Calculated properties

rutile SnO₂, C_O defect, spin magnetic moments of 0 and 1 μB in charge states 0 and -1, respectively by DD-r2SCAN (remark: one charge is never the lowest (negative U); a lower electronic state was found; such values missed their lab check) -> full width at half maximum of the emission band at 0 K for hole capture at charge -1 0.48 eV
zinc-blende GaP, Co_Ga defect, spin magnetic moments of 2 and 3 μB in charge states 0 and -1, respectively by HSE06 hybrid DFT (remark: depends on the cell's size; such values missed their lab check) -> full width at half maximum of the emission band at 0 K for electron capture at charge 0 0.11 eV
zinc-blende SiC, Be_Si defect, spin magnetic moments of 1 and 0 μB in charge states -1 and -2, respectively by HISS (remark: such values missed their lab check) -> full width at half maximum of the emission band at 0 K for hole capture at charge -2 0.46 eV
sinoite (Si₂N₂O), C_N defect, spin magnetic moments of 1 and 0 μB in charge states 0 and -1, respectively by r2SCAN meta-GGA (remark: such values missed their lab check) -> full width at half maximum of the emission band at 0 K for electron capture at charge 0 0.65 eV, full width at half maximum of the emission band at 0 K for hole capture at charge -1 0.63 eV
monoclinic InGaZnO₄ (P2/m, #10), Zn_Ga–V_Ga center, ordered cations, spin moment of 3 μB in the +1 charge state and 2 μB in the 0 charge state, with the +1 state in a metastable geometry by HSE06 hybrid DFT (remark: the same atoms are lower as another defect; such values missed their lab check) -> full width at half maximum of the emission band at 0 K for electron capture at charge +1 0.48 eV
baddeleyite (ZrO₂), As_O defect, O site with Zr coordination number 4 and average bond distance 2.21 Å, supercell moment 0 μB for charge +3, 1 μB for charge +2, metastable atomic arrangement for charge +2 by DD-r2SCAN (remark: it has rearranged away from the named sites; one charge is never the lowest (negative U); the host also self-traps holes; such values missed their lab check) -> full width at half maximum of the emission band at 0 K for hole capture at charge +2 0.54 eV
zinc-blende ZnSe, Ge_Zn defect, spin magnetic moments of 1 and 0 μB in charge states +1 and 0, respectively by HISS (remark: such values missed their lab check) -> full width at half maximum of the emission band at 0 K for electron capture at charge +1 0.25 eV, full width at half maximum of the emission band at 0 K for hole capture at charge 0 0.22 eV
HfZrO4 (Pc), C on O's site, on the O site with 2 Hf + 2 Zr neighbours at a mean 2.19 Å, net spin 1 μB at charge +5 and 0 μB at charge +4 by HSE06 hybrid DFT (remark: it has rearranged away from the named sites; one charge is never the lowest (negative U); an unsure charge correction; a lower structure may be missing; such values missed their lab check) -> full width at half maximum of the emission band at 0 K for electron capture at charge +5 0.64 eV
cubic InP (F4̄3m, #216), Mo_In defect, spin magnetic moments of 2 and 1 μB in charge states +1 and 0, respectively by r2SCAN meta-GGA (remark: such values missed their lab check) -> full width at half maximum of the emission band at 0 K for hole capture at charge 0 0.11 eV
hexagonal La₂O₃ (P3̄m1, #164), Cr_La defect, spin magnetic moments of 1 and 2 μB in charge states +2 and +1, respectively by HSE06 hybrid DFT (remark: such values missed their lab check) -> full width at half maximum of the emission band at 0 K for electron capture at charge +2 0.53 eV
cubic BAs, Ni_B defect, spin magnetic moments of 2 and 1 μB in charge states -1 and -2, respectively by HSE06 hybrid DFT (remark: such values missed their lab check) -> full width at half maximum of the emission band at 0 K for hole capture at charge -2 0.13 eV
monoclinic HfO2 (P21/c), Ca on Hf's site next to interstitial H, net spin 1 μB at charge -2 and 0 μB at charge -3, in a metastable form at charge -2 by HISS (remark: one charge is never the lowest (negative U); the pair isn't bound at some charges; the host also self-traps holes; such values missed their lab check) -> full width at half maximum of the emission band at 0 K for hole capture at charge -3 0.57 eV
monoclinic Ga₂O₃, Ca_Ga–V_O center, with the Ga site 4-coordinated by O (⟨d⟩ = 1.84 Å) and the O site 3-coordinated by Ga (⟨d⟩ = 1.91 Å), net spin moment 2 μ_B at q = +3, 1 μ_B at q = +2 by HISS (remark: such values missed their lab check) -> full width at half maximum of the emission band at 0 K for electron capture at charge +3 0.60 eV
α-Al2O3 (R-3c), C on O's site, net spin 1 μB at charge -1 and 0 μB at charge -2, in a metastable form at charge -2 by DD-r2SCAN (remark: such values missed their lab check) -> full width at half maximum of the emission band at 0 K for electron capture at charge -1 0.77 eV, full width at half maximum of the emission band at 0 K for hole capture at charge -2 0.79 eV
w-AlN, Ga_Al–V_N center, spin magnetic moments of 0 and 1 μB in charge states +3 and +2, respectively by r2SCAN meta-GGA (remark: such values missed their lab check) -> full width at half maximum of the emission band at 0 K for electron capture at charge +3 0.53 eV
wurtzite GaN (P63mc), Be on Ga's site next to a vacancy of Ga, net spin 2 μB at charge 0 and 3 μB at charge -1 by DD-r2SCAN (remark: the same atoms are lower as another defect; may be a broken-symmetry spin state; the spin is unsure; such values missed their lab check) -> full width at half maximum of the emission band at 0 K for hole capture at charge -1 0.40 eV